Computed values

| Compound | Symmetry | System | Theory | Remark | Substitution energy [eV] |
|---|---|---|---|---|---|
| GaIn5As4Sb2 | #25 | Al_In center (site 1 of 5), 1/10 substitution | r2SCAN+rVV10 | - | -0.36 |
| 3R-GaSe | - | Cr_Ga center (site 1 of 2), 1/14 substitution | HSE06+D3(BJ) | doubtful: it includes the strain energy of another functional's geometry | 1.42 |
| Mo7Nb9 | #221 | Pb_Mo center (site 2 of 3), 1/14 substitution | rev-vdW-DF2 | doubtful: it includes the strain energy of another functional's geometry | 1.94 |
| D024 Pd3Ti | - | Hf_Ti center (site 1 of 2), 1/12 substitution | DFT (LDA) | doubtful: it includes the strain energy of another functional's geometry | -0.82 |
| Si6C | R3m | Ge substituting for C (site 1 of 2), 1 in 8 | DFT-PBEsol | - | -2.02 |
| Bi2SrO4 | #12 | P_O center (site 2 of 4), 1/16 substitution | rVV10 | - | 4.75 |
| VTiSrO5 | #15 | Ba_Sr center, 1/4 substitution | AM05 | doubtful: it includes the strain energy of another functional's geometry | 0.21 |
| YCo2SiP | I4mm | Fe substituting for Co, 1 in 10 | DFT (LDA) | doubtful: it includes the strain energy of another functional's geometry | 0.07 |
| HgP2 | #96 | Sb_P center (next to 2 P), 1/32 substitution | r2SCAN+SOC | doubtful: it includes the strain energy of another functional's geometry | 0.64 |
| FeGe2 | #140 | As_Ge center, 1/16 substitution | DFT-PBEsol | - | 0.16 |
| SnMo3S6Se2 | #156 | As_S center (site 2 of 6), 1/18 substitution | rVV10 | - | 1.55 |
| Ni4MnCa2Ge3 | #21 | Y_Ca center, 1/6 substitution | DFT-PBEsol | not the ground state | -0.92 |
| hexagonal Ga2S3 | - | Sb_S center (site 1 of 3), 1/18 substitution | PET-OMat-S+D3(BJ) (machine-learned potential) | - | 2.34 |
| Sn2Co | #140 | Pb_Sn center, 1/16 substitution | SevenNet-l3i5 (machine-learned potential) | - | 0.52 |
| GaRh3CaGe | #187 | Li_Ga center, 1/6 substitution | DFT-r2SCAN | - | 1.63 |
| 1T-NbTe2 | P-3m1 | Ti substituting for Nb, 1 in 9 | rVV10 | - | -0.95 |
| Ni4Fe | #166 | Co_Ni center (next to 3 Fe and 9 Ni), 1/28 substitution | DFT-PBEsol | - | 0.05 |
| HfVS2Se2 | - | Bi substituting for V in a sheet, 1 in 6 | DFT-HSE06 | - | 2.79 |
| Al2In3PSb4 | #160 | Sn_Sb center (site 2 of 4), 1/16 substitution | DFT-r2SCAN | - | 0.86 |
| GaAgSc | #157 | Pt_Ag center (next to 3 Ga and 6 Sc), 1/9 substitution | DFT-PBEsol | - | -2.23 |
| Ga2Pt3Mg2 | #166 | In_Ga center, 1/14 substitution | TM | doubtful: it includes the strain energy of another functional's geometry | 0.61 |
| C14 Laves phase Ag2K | - | La_K center, 1/12 substitution | r2SCAN+D3(BJ)-ATM+SOC | doubtful: it includes the strain energy of another functional's geometry | -0.51 |
| Li2TlBiCl6 | R-3 | Na substituting for Li, 1 in 6 | DFT-HSE06 | - | 0.01 |
| Sn3Ge2Si7 | #156 | Pb_Sn center (site 3 of 3), 1/9 substitution | DFT-r2SCAN | - | 0.66 |
| SnGe3Se8 | #5 | P_Se center (site 4 of 4), 1/24 substitution | DFT-PBEsol | - | 1.51 |
| Nb4AsP3 | #8 | C_As center (site 1 of 2), 1/4 substitution | BEEF-vdW | doubtful: it includes the strain energy of another functional's geometry | 1.84 |
| AgTi3S6 | #163 | Br_S center, 1/24 substitution | DFT-HSE06 | doubtful: the cell isn't fully relaxed | 0.28 |
| GaCoRuGe | #216 | Sn_Ga center, 1/8 substitution | SevenNet-l3i5 (machine-learned potential) | - | 1.14 |
| Hg2As3Br | #15 | Ga_Hg center, 1/12 substitution | DFT-HSE06 | doubtful: it includes the strain energy of another functional's geometry | 0.25 |
| pyrite-type SnO2 | #205 | Ni_Sn center, 1/16 substitution | N12 | - | 4.65 |
| Fe9Mn7 | #221 | Cu_Fe center (next to 8 Fe), 1/18 substitution | DFT-PBEsol | - | 0.89 |
| Al3CuY3Si2 | #157 | Ga_Al center, 1/9 substitution | PET-OMat-S (machine-learned potential) | - | 0.06 |